DFT results

According to DFT (r2SCAN), In$_{3}$Pd$_{4}$MgSr$_{2}$ [P$\bar{4}$m2, #115] has a real part of the relative permittivity at 633 nm of -11 and an ε$_{2}$ at 633 nm of 10.

According to DFT (r2SCAN), PtIrB [Fdd2, #43] has a real part of the relative permittivity at 633 nm of -1.0 and an ε$_{2}$ at 633 nm of 18.

According to DFT (r2SCAN), U$_{4}$LuO$_{4}$S$_{5}$ [I4/mmm, #139] has a real part of the relative permittivity at 633 nm of 6.6 and an ε$_{2}$ at 633 nm of 0.77.

According to DFT (r2SCAN), Zn$_{2}$AgBa [Cmcm, #63] has a real part of the relative permittivity at 633 nm of -6.8 and an ε$_{2}$ at 633 nm of 13.

At the DFT (r2SCAN) level, Ga$_{3}$RuCo$_{2}$Zr$_{3}$ [P$\bar{6}$2m, #189] shows a real part of the relative permittivity at 633 nm of 13 and an ε$_{2}$ at 633 nm of 25.

At the DFT (r2SCAN) level, ZnCe [Pm$\bar{3}$m, #221] shows a real part of the relative permittivity at 633 nm of -3.4 and an ε$_{2}$ at 633 nm of 21.

According to DFT (r2SCAN), PdPtZn2 [P4/mmm] has a real part of the relative permittivity at 633 nm of -5.3 and an ε$_{2}$ at 633 nm of 13.

At the DFT (r2SCAN) level, GaIrSr [C2/m, #12] shows a real part of the relative permittivity at 633 nm of 4.9 and an ε$_{2}$ at 633 nm of 14.

At the r²SCAN+rVV10 level, Pd$_{3}$Ag$_{3}$Te$_{8}$ [R$\bar{3}$m, #166] shows a real part of the relative permittivity at 633 nm of -2.7 and an ε$_{2}$ at 633 nm of 13.

According to DFT (r2SCAN), Sc$_{8}$OSe$_{4}$S$_{3}$ [R$\bar{3}$m, #166] has a real part of the relative permittivity at 633 nm of -3.4 and an ε$_{2}$ at 633 nm of 10.

According to DFT (r2SCAN), Pd$_{6}$Ca$_{8}$Sr [R$\bar{3}$, #148] has a real part of the relative permittivity at 633 nm of -7.0 and an ε$_{2}$ at 633 nm of 9.5.

At the DFT (r2SCAN) level, ErPdPb [P-62m] shows a real part of the relative permittivity at 633 nm of -0.45 and an ε$_{2}$ at 633 nm of 25.

At the DFT (r2SCAN) level, PdRhLa$_{2}$Ge$_{4}$ [Amm2, #38] shows a real part of the relative permittivity at 633 nm of 0.86 and an ε$_{2}$ at 633 nm of 13.

According to DFT (r2SCAN), AlZn$_{4}$Cu$_{3}$Y$_{2}$ [P$\bar{4}$m2, #115] has a real part of the relative permittivity at 633 nm of -12 and an ε$_{2}$ at 633 nm of 7.8.

According to r²SCAN+rVV10, V$_{2}$PdSe$_{2}$S$_{4}$ [C2/m, #12] has a real part of the relative permittivity at 633 nm of 11 and an ε$_{2}$ at 633 nm of 12.

At the DFT (r2SCAN) level, CrNb2Se4 [C2/m] shows a real part of the relative permittivity at 633 nm of 9.0 and an ε$_{2}$ at 633 nm of 12.

At the DFT (r2SCAN) level, ZnRh$_{2}$Nb [Pmmn, #59] shows a real part of the relative permittivity at 633 nm of 8.3 and an ε$_{2}$ at 633 nm of 30.

At the DFT (r2SCAN) level, Sn$_{5}$IrLa [P4/mmm, #123] shows a real part of the relative permittivity at 633 nm of 0.24 and an ε$_{2}$ at 633 nm of 28.

At the DFT (r2SCAN) level, VNi6Sn [P4/mmm] shows a real part of the relative permittivity at 633 nm of -8.9 and an ε$_{2}$ at 633 nm of 31.

According to r²SCAN+rVV10, Bi$_{3}$Pd$_{2}$Ca [Pmc2$_{1}$, #26] has a real part of the relative permittivity at 633 nm of -6.9 and an ε$_{2}$ at 633 nm of 22.

At the DFT (r2SCAN) level, NbRu5Si4 [P4/mmm] shows a real part of the relative permittivity at 633 nm of 9.5 and an ε$_{2}$ at 633 nm of 13.

At the DFT (r2SCAN) level, BiPtMg [F$\bar{4}$3m, #216] shows a real part of the relative permittivity at 633 nm of 1.7 and an ε$_{2}$ at 633 nm of 7.3.

According to DFT (r2SCAN), Mg2NiZn [Imm2] has a real part of the relative permittivity at 633 nm of 5.5 and an ε$_{2}$ at 633 nm of 23.

According to DFT (r2SCAN), Sn$_{3}$Rh$_{4}$Sr$_{2}$As [P$\bar{4}$m2, #115] has a real part of the relative permittivity at 633 nm of -5.8 and an ε$_{2}$ at 633 nm of 12.

At the DFT (r2SCAN) level, Ru$_{7}$Sc$_{4}$Ge$_{6}$ [Im$\bar{3}$m, #229] shows a real part of the relative permittivity at 633 nm of 6.4 and an ε$_{2}$ at 633 nm of 23.

According to r²SCAN+rVV10, PtTa$_{2}$Se$_{4}$S$_{2}$ [C2/m, #12] has a real part of the relative permittivity at 633 nm of 10 and an ε$_{2}$ at 633 nm of 6.8.

According to DFT (r2SCAN), Al$_{6}$GaTi$_{2}$ [C2/m, #12] has a real part of the relative permittivity at 633 nm of 0.67 and an ε$_{2}$ at 633 nm of 33.

At the DFT (r2SCAN) level, ZnAu$_{2}$Sr [R$\bar{3}$m, #166] shows a real part of the relative permittivity at 633 nm of -11 and an ε$_{2}$ at 633 nm of 9.8.

At the DFT (r2SCAN) level, AuPtYCa [Amm2, #38] shows a real part of the relative permittivity at 633 nm of -1.0 and an ε$_{2}$ at 633 nm of 8.9.

According to DFT (r2SCAN), Bi$_{2}$IrHf$_{4}$ [I4/mcm, #140] has a real part of the relative permittivity at 633 nm of 8.6 and an ε$_{2}$ at 633 nm of 21.

According to DFT (r2SCAN), Ni$_{2}$SrP$_{4}$ [I4/mmm, #139] has a real part of the relative permittivity at 633 nm of 5.9 and an ε$_{2}$ at 633 nm of 14.

At the DFT (r2SCAN) level, Pd$_{2}$NiSe$_{4}$ [C2/m, #12] shows a real part of the relative permittivity at 633 nm of -12 and an ε$_{2}$ at 633 nm of 15.